{"formula": "NiPdSnTi", "sg": "F-43m", "case": "neutral antisite nickel on the palladium sublattice, 32-atom cell, from the pure elements", "xc": "MACE-MPA-0 (machine-learned potential)", "energy of formation [eV]": 0.28}
{"formula": "FeV11", "sg": "C2/m", "case": "neutral vanadium vacancy (site 4 of 5), 24-atom cell, Fe-rich", "xc": "PET-OMat-S (machine-learned potential)", "energy of formation [eV]": 2.75}
{"formula": "Al5Co2Ir2Pt", "sg": "C2/m", "case": "neutral antisite platinum on the iridium sublattice, 30-atom cell, from the pure elements", "xc": "DFT (PBEsol)", "remark": "doubtful: it relaxed to a cell whose proportions differ from the given one's by over 8%", "energy of formation [eV]": -0.13}
{"formula": "Ba5LaO6", "sg": "C2/m", "case": "neutral O vacancy (site 2 of 2), 36-atom cell, from the pure elements", "xc": "DFT (PBEsol)", "energy of formation [eV]": 6.25}
{"formula": "Au3La3Zn8", "sg": "P-1", "case": "neutral antisite zinc on the lanthanum sublattice (17-fold site), 28-atom cell, from the pure elements", "xc": "vdW-DF-cx", "remark": "doubtful: it includes the strain energy of another functional's geometry", "energy of formation [eV]": 3.13}
{"formula": "Ge11Si", "sg": "P31m", "case": "neutral germanium vacancy (site 2 of 5), 72-atom cell, Ge-rich", "xc": "MS0", "remark": "doubtful: it includes the strain energy of another functional's geometry", "energy of formation [eV]": 2.98}
{"formula": "NbS3Se3W2", "sg": "P3m1", "case": "neutral tungsten vacancy (site 2 of 2), 36-atom cell, from the pure elements", "xc": "HSE06 hybrid DFT", "remark": "doubtful: it includes the strain energy of another functional's geometry", "energy of formation [eV]": 5.88}
{"formula": "Ga3In5Se6Te2", "sg": "P3m1", "case": "neutral antisite indium on the selenium sublattice (site 5 of 6), 48-atom cell, from the pure elements", "xc": "DFT-LDA", "remark": "doubtful: it includes the strain energy of another functional's geometry", "energy of formation [eV]": 2.15}
{"formula": "IrNb4Pd3Si4", "sg": "Pm", "case": "neutral carbon interstitial, 24-atom cell, from the pure elements", "xc": "DFT (PBEsol)", "energy of formation [eV]": 1.92}
{"formula": "InN6Sc4Y", "sg": "P3m1", "case": "neutral antisite indium on the scandium sublattice (site 4 of 4), 36-atom cell, from the pure elements", "xc": "DFT (PBEsol)", "energy of formation [eV]": 4.62}
{"formula": "Ni12P5", "sg": "P-1", "case": "neutral nickel vacancy (12-fold site), 34-atom cell, P-rich", "xc": "HSE06 hybrid DFT", "remark": "doubtful: it includes the strain energy of another functional's geometry", "energy of formation [eV]": 0.11}
{"formula": "ReSiTa", "sg": "P31m", "case": "neutral silicon vacancy (9-fold site), 27-atom cell, from the pure elements", "xc": "DFT (PBEsol)", "energy of formation [eV]": 1.79}
{"formula": "AsGa2In4Sb5", "sg": "P3m1", "case": "neutral indium vacancy (site 3 of 4), 36-atom cell, from the pure elements", "xc": "PET-OMat-S (machine-learned potential)", "energy of formation [eV]": 1.77}
{"formula": "CdHgSTe", "sg": "Pm", "case": "neutral antisite tellurium on the sulfur sublattice (next to 2 Cd and 2 Hg), 24-atom cell, from the pure elements", "xc": "PET-OMat-S (machine-learned potential)", "energy of formation [eV]": 0.22}
{"formula": "CsHSe", "sg": "R3m", "case": "neutral hydrogen self-interstitial, 36-atom cell, from the pure elements", "xc": "r2SCAN meta-GGA", "energy of formation [eV]": 1.31}
{"formula": "MgPd2As", "sg": "Pnma", "case": "neutral Mg vacancy, 32-atom cell, from the pure elements", "xc": "HSE06 hybrid DFT", "remark": "doubtful: it includes the strain energy of another functional's geometry", "energy of formation [eV]": 2.30}